KNaSr2Br6 in R3 by LDA -> mean electron effective mass 0.33 electron masses
PtSbAs in P213 by HSE06 -> mean electron effective mass 0.10 electron masses
AlAs3In2 in C2221, No. 20 by r²SCAN -> mean electron effective mass 0.06 electron masses
Ba2Bi3O8Sb in Cm, No. 8 by rev-vdW-DF2 (remark: doubtful) -> mean electron effective mass 1.64 electron masses
HgMgSeTe3Zn2 in Cm, No. 8 by r²SCAN -> mean electron effective mass 0.12 electron masses
AsCaClZn in R-3m, No. 166, 2D form, 1 layer by r2SCAN+D3(BJ) -> mean electron effective mass 0.11 electron masses
F8GeSnZr in Cm, No. 8 by rev-vdW-DF2 (remark: doubtful) -> mean electron effective mass 1.20 electron masses
AgAl2CuS4 in I-42m, No. 121 by r²SCAN -> mean electron effective mass 0.25 electron masses
SSeSnZn in P3m1, No. 156 by r2SCAN+rVV10 -> mean electron effective mass 0.58 electron masses
Cd4ZnS3Se2 in Cm by r²SCAN -> mean electron effective mass 0.13 electron masses
AgGaSe2 in Pna21 by r²SCAN -> mean electron effective mass 0.10 electron masses
Sc2BiSbTe6 in Pm by LDA (remark: doubtful) -> mean electron effective mass 1.46 electron masses
AgAu3Cd2O8 in P-1, No. 2 by PBEsol -> mean electron effective mass 1.20 electron masses
Tl5BiTe4 in C2/m by mTASK -> mean electron effective mass 0.21 electron masses
AtBr2Cl in Cmc21, No. 36 by HSE06+D3(BJ) -> mean electron effective mass 0.72 electron masses
Al5As2Sb3 in R3m by r2SCAN+SOC -> mean electron effective mass 0.19 electron masses
AgBaBiS3 in P21/m, No. 11 by optB88-vdW -> mean electron effective mass 0.37 electron masses
Mg2CdZn2Te5 in I-4m2 by LDA -> mean electron effective mass 0.10 electron masses
HfS2 in R-3m, No. 166, 2D form, 1 layer by LDA -> mean electron effective mass 0.38 electron masses
BiCa4ITe2 in I4/mmm, No. 139 by r2SCAN+rVV10 (remark: doubtful) -> mean electron effective mass 0.34 electron masses
CdHgMg4Se6 in P1, No. 1 by HSE12 -> mean electron effective mass 0.19 electron masses
GaInLiNaS4 in I-4, No. 82 by PBEsol+D3 -> mean electron effective mass 0.31 electron masses
AgAl4Au3S2Te6 in P1, No. 1 by EV93 -> mean electron effective mass 0.39 electron masses
GeInTe3 in P-31m, No. 162, 2D form, 2 layers by HSE06+D3(BJ) (remark: doubtful) -> mean electron effective mass 0.33 electron masses